First-principles data

HSE06+D3(BJ) gives a near-interface V_W in a-Al₂O₃/1L WSe₂ (in monolayer WSe₂, 3.2 Å from interface 2, coordinated by 6 Se) (remark: one site in one model; the carrier is trapped on other atoms nearby; this method missed its lab check) a vertical level above valence band of monolayer WSe2 (charge 0 to -1) of 0.71 eV, a relaxation energy after the vertical transition (charge 0 to -1) of 0.20 eV, a vertical level above valence band of monolayer WSe2 (charge -1 to 0) of 0.31 eV, a relaxation energy after the vertical transition (charge -1 to 0) of 0.20 eV and a mass-weighted displacement ΔQ between the charge states (0/-1) of 3.0 amu^½ Å.